DFT results

With HSE06, we obtain for the (100) HfPdCuSi$_{2}$ surface (space group I-4m2, No. 119) (5.6 Å slab) a DOS near E$_{F}$ (about ±0.2 eV) of 0.477 states/eV per atom.

Calculations on Cd substituting for In in InGa2N3 (space group Pmn21) (1 in 4) with PBEsol yield a substitutional energy of 2.10 eV.

With r²SCAN, we obtain for the (11-20) Fe$_{3}$CoNi$_{3}$ surface (space group R3m, No. 160) (4.9 Å slab) a DOS near E$_{F}$ (about ±0.2 eV) of 0.800 states/eV per atom, a spin polarization around the Fermi energy of -61.94 % and a maximum atom-resolved spin moment of 3.242 μB.

Calculations on a free-standing 2D crystal of Sb$_{2}$S$_{3}$ (space group P-1, No. 2) (1-layer slab) with rVV10 yield a directionally averaged hole effective mass (harmonic mean) of 1.016 mₑ.

Calculations on the (11-20) La$_{2}$FePdO$_{6}$ surface (space group R-3, No. 148) (11.3 Å slab) with HSE06 (remark: not the ground state; doubtful) yield a calculated E$_{g}$ of 0.31 eV.

Calculations on the point defect $\mathrm{Mn_{W}}$ in BaW$_{2}$O$_{6}$ (space group C2/m, No. 12) (1 of 8 replaced) with optB88-vdW (remark: doubtful) yield a calculated widest DOS gap near the Fermi level E$_{F}$ of 0.678 eV.

Calculations on ZrMnP (space group Pnma, No. 62) with PBEsol yield an average volume per atom of 14.1 Å^3/atom.

Calculations on SrGe$_{2}$Sb$_{2}$ (space group C2/m, No. 12) with r²SCAN yield an average volume per atom of 28.7 Å^3/atom.